{"formula": "LiMgTeI", "sg": "P3m1", "xc": "GGA-PBEsol", "average electron effective mass [m_e]": 0.20}
{"formula": "ZrSHCl", "sg": "R3m", "xc": "HSE06+D3(BJ)", "average electron effective mass [m_e]": 0.86}
{"formula": "beryllium silver titanium selenide (BeAg₂TiSe₄)", "sg": "I4̄2m, tetragonal", "xc": "r2SCAN+D3(BJ)", "average electron effective mass [m_e]": 2.31}
{"formula": "lithium strontium silver oxide (LiSr₂AgO₄)", "sg": "P4/mmm, tetragonal", "xc": "TASK", "average electron effective mass [m_e]": 1.47}
{"formula": "magnesium lanthanum zirconium oxide (MgLa₂ZrO₆)", "sg": "R3, rhombohedral", "xc": "r²SCAN", "remark": "doubtful", "average electron effective mass [m_e]": 2.19}
{"formula": "Ge2PtSe2S4", "sg": "Cm", "xc": "r2SCAN+rVV10", "average electron effective mass [m_e]": 0.46}
{"formula": "AuPS₂", "sg": "Cm, monoclinic", "xc": "OFR2", "remark": "doubtful", "average electron effective mass [m_e]": 0.38}
{"formula": "AcK₂SbS₄", "sg": "P2/m, monoclinic", "xc": "BLYP", "remark": "doubtful", "average electron effective mass [m_e]": 0.38}
{"formula": "calcium aluminum telluride (CaAl₂Te₄)", "sg": "I422, tetragonal", "xc": "r²SCAN", "average electron effective mass [m_e]": 0.30}
{"formula": "AgBaNaGeSe₄", "sg": "I4̄, tetragonal", "xc": "HISS", "average electron effective mass [m_e]": 0.48}
{"formula": "lanthanum scandium oxide (LaScO₃)", "sg": "P6̄m2, hexagonal", "xc": "TASK", "average electron effective mass [m_e]": 0.56}
{"formula": "ordered CaMg₂S₀.₅Se₂.₅", "sg": "P1̄, triclinic", "xc": "r²SCAN", "remark": "doubtful", "average electron effective mass [m_e]": 0.42}
{"formula": "Ge₅HfN₈", "sg": "R3̄m, rhombohedral", "xc": "M11-L", "average electron effective mass [m_e]": 0.15}
{"formula": "Mg4ZnO5", "sg": "I4/m", "xc": "SCAN", "average electron effective mass [m_e]": 0.35}
{"formula": "SiSbSe₃", "sg": "R3̄, rhombohedral", "xc": "mTASK", "average electron effective mass [m_e]": 0.23}
{"formula": "BiKFr₂H₂F₄", "sg": "I4/mmm, tetragonal", "xc": "r²SCAN", "average electron effective mass [m_e]": 0.75}
{"formula": "Zn₃BeTe₂S₂", "sg": "C2, monoclinic", "xc": "TASK", "remark": "doubtful", "average electron effective mass [m_e]": 0.31}
{"formula": "Zn₂CaPI₃", "sg": "Pm, monoclinic", "xc": "GGA-PBEsol", "average electron effective mass [m_e]": 0.63}
{"formula": "barium carbide (Ba₂C₃)", "sg": "Pnnm, orthorhombic", "xc": "GLLB-SC", "average electron effective mass [m_e]": 0.93}
{"formula": "InZn₂PN₄", "sg": "I4̄, tetragonal", "xc": "r2SCAN+rVV10", "average electron effective mass [m_e]": 0.26}
{"formula": "ordered In₀.₂Al₀.₈P₀.₆As₀.₄", "sg": "Imm2, orthorhombic", "xc": "GGA-PBEsol", "remark": "doubtful", "average electron effective mass [m_e]": 0.33}
{"formula": "SnAg₂Se₂Te", "sg": "Cmc2₁, orthorhombic", "xc": "r²SCAN", "remark": "doubtful: the gap is so narrow that the bands may be inverted", "average electron effective mass [m_e]": 0.05}
{"formula": "Ca₂SbI", "sg": "R3̄m, rhombohedral", "xc": "HSE", "average electron effective mass [m_e]": 0.39}
{"formula": "BaSr3Cl8", "sg": "Pm-3m", "xc": "r²SCAN", "average electron effective mass [m_e]": 0.60}